DFT results

CaMgP2O7 (space group P-1), (101) surface, ending in 2 O over Mg by r2SCAN meta-GGA => filled surface states above valence top 0.40 eV, tensile surface stress averaged over directions 1.4 N/m
(103)-oriented tetragonal Sr₃Sc₂O₆ surface (space group I4/mmm), Sr termination above 2 O by r2SCAN meta-GGA => filled surface states above valence top 0.25 eV, empty surface states below conduction bottom 0.92 eV, tensile surface stress averaged over directions 0.1 N/m
(010)-oriented orthorhombic Sc₂W₃O₁₂ surface, 4 O termination above W and 2 W by r2SCAN meta-GGA => filled surface states above valence top 2.22 eV, tensile surface stress averaged over directions 0.0 N/m
(001)-oriented monoclinic GaNbO₄ surface (space group C2/m), 2 O termination above Ga by r2SCAN meta-GGA => filled surface states above valence top 0.28 eV, tensile surface stress averaged over directions 4.4 N/m
MgTe (space group F-43m), (100) surface, ending in half a plane of Mg over Te by r2SCAN+rVV10 => filled surface states above valence top 0.91 eV, tensile surface stress averaged over directions -0.7 N/m
(010)-oriented triclinic UTe₄Br₅ surface (space group P1̄), Br termination above Br and Te by r2SCAN+rVV10 => filled surface states above valence top 0.25 eV, tensile surface stress averaged over directions 0.2 N/m
(111̄)-oriented baddeleyite-type NbON surface (space group P2₁/c), O termination above N by r2SCAN meta-GGA => filled surface states above valence top 0.16 eV, tensile surface stress averaged over directions 4.4 N/m
(401̄)-oriented monoclinic AlTaO₄ surface (space group C2/m), 2 O termination above Ta by r2SCAN meta-GGA => filled surface states above valence top 0.67 eV, tensile surface stress averaged over directions 3.7 N/m
(100)-oriented rock salt BaSe surface (space group Fm3̄m), BaSe termination above BaSe by r2SCAN+rVV10 => filled surface states above valence top 0.15 eV, tensile surface stress averaged over directions 0.6 N/m
BaP2O6 (space group P212121), (001) surface, ending in O over O and P by r2SCAN meta-GGA => filled surface states above valence top 0.15 eV, tensile surface stress averaged over directions 0.6 N/m
(100)-oriented orthorhombic Cs₂MnBr₄ surface (space group Pnma), Cs termination above Br and Cs by r2SCAN+U+rVV10 => filled surface states above valence top 0.11 eV, tensile surface stress averaged over directions 0.1 N/m
(101̄)-oriented double perovskite La₂MgTiO₆ surface, O termination above O and O by r2SCAN meta-GGA => filled surface states above valence top 0.31 eV, tensile surface stress averaged over directions 2.0 N/m
(100)-oriented orthorhombic NaAlF₄ surface (space group Cmcm), NaAlF₄ termination above NaAlF₄ by r2SCAN meta-GGA => filled surface states above valence top 0.74 eV, empty surface states below conduction bottom 0.71 eV, tensile surface stress averaged over directions 0.7 N/m
(101̄0)-oriented hexagonal ZnS surface (space group P6₃mc), Zn₅S₅ termination above Zn₆S₆ by r2SCAN meta-GGA => filled surface states above valence top 1.85 eV, tensile surface stress averaged over directions -0.1 N/m
(112)-oriented tetragonal Ba₃CrO₅ surface (space group I4/mcm), a half-occupied layer of Ba termination above O by r2SCAN+U => filled surface states above valence top 0.10 eV, tensile surface stress averaged over directions 0.0 N/m
(010)-oriented orthorhombic Ca₂SiO₃(OH)₂ surface (space group Pbca), CaO₂ termination above CaO by r2SCAN meta-GGA => filled surface states above valence top 0.53 eV, empty surface states below conduction bottom 0.62 eV, tensile surface stress averaged over directions 0.1 N/m